Computed values

We ran r2SCAN+rVV10 on a single Pt adatom at a close-packed step of Pt(100) (remark: this method missed its lab check on barriers; the program warned about an electronic state) and found that its hopping barrier on the upper terrace is 1.082 eV, its hopping barrier along the step's foot is 0.721 eV, its barrier for descending the step by a hop, from its upper edge is 1.251 eV, its Ehrlich-Schwoebel barrier by a hop (descent saddle less terrace saddle) is 0.113 eV, its barrier for descending the step by exchange, from its upper edge is 0.944 eV and its Ehrlich-Schwoebel barrier by exchange (descent saddle less terrace saddle) is -0.193 eV.
When Fe adatom at a close-packed Ni(100) step is calculated with r2SCAN+rVV10 (remark: this method missed its lab check on barriers), the hopping barrier on the upper terrace is 0.717 eV, the hopping barrier along the step's foot is 0.469 eV, the barrier for descending the step by a hop, from its upper edge is 1.234 eV, the Ehrlich-Schwoebel barrier by a hop (descent saddle less terrace saddle) is 0.734 eV, the barrier for descending the step by exchange, from its upper edge is 0.793 eV and the Ehrlich-Schwoebel barrier by exchange (descent saddle less terrace saddle) is 0.293 eV.
We ran DFT-PBEsol on an isolated Ag atom adsorbed at the B-type ledge of Os(0001) (triangular microfacet geometry) (remark: the same calculation in r2SCAN+rVV10 missed its lab check on barriers) and found that its hopping barrier on the upper terrace is 0.097 eV, its hopping barrier along the step's foot is 0.440 eV, its barrier for descending the step by a hop, from its upper edge is 0.444 eV and its Ehrlich-Schwoebel barrier by a hop (descent saddle less terrace saddle) is 0.329 eV.
When a single adatom of Ta at a step of type A (square microfacet) on Ir(111) is calculated with r2SCAN+rVV10 (remark: this method missed its lab check on barriers), the hopping barrier on the upper terrace is 0.576 eV, the hopping barrier along the step's foot is 1.022 eV, the barrier for descending the step by a hop, from its upper edge is 1.269 eV, the Ehrlich-Schwoebel barrier by a hop (descent saddle less terrace saddle) is 0.741 eV, the barrier for descending the step by exchange, from its upper edge is 0.619 eV and the Ehrlich-Schwoebel barrier by exchange (descent saddle less terrace saddle) is 0.091 eV.
We ran r2SCAN+rVV10 on Ir adatom at a close-packed Ag(100) step (remark: this method missed its lab check on barriers; the adatom is metastable, as it's lower once it enters or rearranges the surface) and found that its hopping barrier on the upper terrace is 1.035 eV, its hopping barrier along the step's foot is 0.622 eV, its barrier for descending the step by a hop, from its upper edge is 1.365 eV, its Ehrlich-Schwoebel barrier by a hop (descent saddle less terrace saddle) is 0.365 eV, its barrier for descending the step by exchange, from its upper edge is 0.262 eV and its Ehrlich-Schwoebel barrier by exchange (descent saddle less terrace saddle) is -0.739 eV.
When a single Ta adatom at a close-packed step of Nb(110) is calculated with r2SCAN+rVV10 (remark: this method missed its lab check on barriers; the program warned about an electronic state; the slab's magnetism may be an artefact), the hopping barrier on the upper terrace is 0.353 eV, the Ehrlich-Schwoebel barrier by a hop (descent saddle less terrace saddle) is 1.327 eV and the Ehrlich-Schwoebel barrier by exchange (descent saddle less terrace saddle) is -0.301 eV.
When an isolated Bi atom adsorbed at the B-type ledge of Al(111) (triangular microfacet geometry) is calculated with r2SCAN+rVV10 (remark: this method missed its lab check on barriers), the hopping barrier on the upper terrace is 0.158 eV, the hopping barrier along the step's foot is 0.525 eV, the barrier for descending the step by a hop, from its upper edge is 0.409 eV and the Ehrlich-Schwoebel barrier by a hop (descent saddle less terrace saddle) is 0.086 eV.
When an isolated Zr atom adsorbed at the B-type ledge of Ru(0001) (triangular microfacet geometry) is calculated with DFT-PBEsol (remark: the same calculation in r2SCAN+rVV10 missed its lab check on barriers), the hopping barrier on the upper terrace is 0.381 eV, the hopping barrier along the step's foot is 0.273 eV, the barrier for descending the step by a hop, from its upper edge is 0.982 eV, the Ehrlich-Schwoebel barrier by a hop (descent saddle less terrace saddle) is 0.829 eV, the barrier for descending the step by exchange, from its upper edge is 0.750 eV and the Ehrlich-Schwoebel barrier by exchange (descent saddle less terrace saddle) is 0.597 eV.
We ran DFT-PBEsol on Ni adatom at a close-packed V(110) step (remark: the same calculation in r2SCAN+rVV10 missed its lab check on barriers; the adatom is metastable, as it's lower once it enters or rearranges the surface) and found that its hopping barrier on the upper terrace is 0.323 eV, its hopping barrier along the step's foot is 0.358 eV, its barrier for descending the step by a hop, from its upper edge is 1.195 eV, its Ehrlich-Schwoebel barrier by a hop (descent saddle less terrace saddle) is 1.001 eV, its barrier for descending the step by exchange, from its upper edge is 0.324 eV and its Ehrlich-Schwoebel barrier by exchange (descent saddle less terrace saddle) is 0.131 eV.
We ran DFT-PBEsol on Mo adatom at a close-packed Pd(100) step (remark: the same calculation in r2SCAN+rVV10 missed its lab check on barriers; the adatom is metastable, as it's lower once it enters or rearranges the surface; it may sink or react before it hops) and found that its hopping barrier on the upper terrace is 1.709 eV, its hopping barrier along the step's foot is 1.036 eV, its barrier for descending the step by a hop, from its upper edge is 1.807 eV, its Ehrlich-Schwoebel barrier by a hop (descent saddle less terrace saddle) is 0.098 eV and its Ehrlich-Schwoebel barrier by exchange (descent saddle less terrace saddle) is 0.098 eV.
We ran DFT-PBEsol on Cr adatom at a close-packed W(110) step (remark: the same calculation in r2SCAN+rVV10 missed its lab check on barriers; functionals disagree on its spin) and found that its hopping barrier on the upper terrace is 0.560 eV, its hopping barrier along the step's foot is 0.519 eV, its barrier for descending the step by a hop, from its upper edge is 1.009 eV and its Ehrlich-Schwoebel barrier by a hop (descent saddle less terrace saddle) is 0.734 eV.